Calculated properties

At the r2SCAN meta-GGA level, monoclinic lithium orthoniobate (space group C2/m) (element: Li) shows an interstitial lithium storage capacity of 145 mAh/g.